gaseous MgCpCl⁻ (doublet, anion of: chloro(cyclopentadienyl)magnesium) was studied in ωB97X-D3(BJ), where its shortest center-to-ligand Mg-C distance equals 2.415 Å, its center-to-ligand d_max(Mg–C) equals 2.536 Å, its magnesium–chlorine distance equals 2.342 Å and its Cl–Mg–Cp(centroid) angle equals 124 deg.